Formula, Space group, Functional, Shortest Ni–Ni bond length [Å], NN Ni–Al separation [Å], NN Ti–Ni separation [Å], Shortest Ti–Ti bond length [Å]
TiNiAl, Amm2, r²SCAN, 2.37, 2.38, 2.69, 2.73